First-principles data

Formula; Symmetry; Theory; Density [g/cc]; Decomposition energy ΔEd (compound minus competing phases) [meV per atom]; Energy of cohesion [eV per atom]
Ca₂Fe(CN)₆; P-31m; r2SCAN meta-GGA; 2.07; 140; 5.98